DFT results

VASP (PBE) gives F-terminated Si-face 3C-SiC(111) (remark: counted from the hydrogen-terminated face) an added surface stress of -0.143 N/m.